Calculated properties

orthorhombic antimony triselenide, +3% shear strain between [001] and [010] by HSE06+D3 -> calculated minimum vertical band gap 1.464 eV, m$_h$* (harmonic average over directions) 0.677 m0, elastic strain energy 1.814 meV/atom, shearing stress (τ) 0.700 GPa; vs experimental value: unstrained Sb2Se3 (orthorhombic, Pnma): smallest direct gap = 1.17 eV (298 K)